Computed values

compound & method & remark & shortest bond from adsorbate Al to surface Al [Å] & shortest bond from adsorbate Al to surface Zr [Å] & shortest bond from adsorbate C to surface Al [Å] & longest Al-C bond length within the adsorbate [Å] & longest C-C bond length within the adsorbate [Å] \\
\hline
Al(CH3CH(CH2)CH3)Cp adsorbed on Al-terminated D023-ZrAl3(110) & rev-vdW-DF2 & some starts fell apart, so it may be short-lived & 2.84 & 2.87 & 2.31 & 2.26 & 1.54 \\